DFT results

crystal & symmetry & system & functional & remark & result \\
\hline
CaSrGaSi & Amm2 & - & HSE03 & doubtful & mean Fermi speed 4.649 10⁵ m/s \\
NaLi$_{2}$BrI$_{2}$ & I4/mmm & at 3 GPa & AM05 & - & cell volume per atom 23.9 Å³ per atom \\